Calculated properties

[DFT-PBEsol] alpha-OsP4 (P2_1/c, #14), manganese on the osmium site (Mn_Os), 1 in 6: substitution energy = 0.57 eV
[r2SCAN+rVV10] CuGeO3, neutral O vacancy (site 2 of 3) in a sheet, 30-atom cell, from the pure elements (remark: not the ground state; doubtful: it includes the strain energy of another functional's geometry): formation energy = 3.62 eV
[DFT-HSE06] monoclinic intermetallic Ni2Pd2Au3In2 (Cm, #8): formation energy from the elements = -0.25 eV per atom
[DFT-PBEsol] CePd2Si2 (I4/mmm), (100) surface, 6.2 Å film: surface energy per unit area = 1.72 J/m²
[DFT-HSE06] intermetallic Pt2Cu, film with its surfaces parallel to the (001) planes, about 11 Å thick: work function φ = 5.86 eV
[DFT-HSE06] tetragonal niobium palladium silicide (Nb2PdSi2) (P4/mbm, #127), hafnium on the niobium site (Hf_Nb), 1 in 12: electronic DOS in a window of about ±0.4 eV centered on the Fermi energy = 0.407 states/eV per atom
[r2SCAN+D3(BJ)] monoclinic intermetallic Mg2Ga2Al3 (C2/m, #12), (1 0 0) face, 4.7 Å film: theoretical electronic band gap = 0.00 eV
[DFT-HSE06] Pt2Ni3Sn4 (P3m1), (11-20) surface, 8.3 Å film: theoretical electronic band gap = 0.00 eV